Calculated properties

Q: What does HSE06 give for the Ba4SiCl4 (001) surface in C2/m, no. 12 (9.7 Å film)?
A: The ionization energy is 2.93 eV.

Task: estimate the HSE06 result for a 2D form of Sc2O2ClBr (remark: doubtful).
Answer: ionization energy 8.21 eV

Q: What does r²SCAN+rVV10 give for a sheet of Mo4Se7S in R3m (1 layer) (remark: doubtful)?
A: The ionization energy is 5.54 eV.

Task: estimate the HSE06 result for the ScTlGeBr6 (11-20) surface in P312, no. 149 (10.5 Å film).
Answer: ionization energy 6.93 eV

Q: What does r²SCAN+D4 give for the RaMg2S3 (010) surface in Immm, no. 71 (10.4 Å film)?
A: The ionization energy is 5.03 eV.

Q: What does MVS give for the trirutile MgBi2O6 (001) surface (9.8 Å film)?
A: The ionization energy is 7.05 eV.

Q: What does HISS give for the (001) surface of InGa2AlO6 in C2/c (10.4 Å film)?
A: The ionization energy is 8.34 eV.

Task: estimate the HSE06 result for the (010) surface of SrH2PbO2Br2 in Cm (10.1 Å film).
Answer: ionization energy 6.24 eV

Task: estimate the rSCAN result for a 2D form of SnZnSSe in R3m, no. 160 (2 layers) (remark: doubtful).
Answer: ionization energy 5.42 eV

Task: estimate the GGA-PBEsol result for the RbAuS2 (100) surface in Cmcm, no. 63 (5.7 Å film).
Answer: ionization energy 4.01 eV

Task: estimate the HSE06 result for the In2ZrCl6 (001) surface in C2/m, no. 12 (5.7 Å film).
Answer: ionization energy 7.13 eV

Q: What does GGA-PBEsol give for the PbCd4Te5 (100) surface in Imm2, no. 44 (6.9 Å film)?
A: The ionization energy is 5.00 eV.